[DD-PBE0 on HSE06 geometries] silicon (Si), (As_{Si} + Fᵢ) complex, charge +1, spin 1/2, about Cs symmetry, nucleus: Si with 4 Si at 2.34 to 2.36 Å, 5.51 Å from the atom with the most spin, mean of 2 alike (remark: this charge is never the stable one; probably depends on the cell's size; the isotropic part lacks core polarization): isotropic part of the ²⁹Si hyperfine tensor = -24.7 MHz, anisotropic HF interaction constant b for ²⁹Si (defined by A∥ = a + 2b) = -1.06 MHz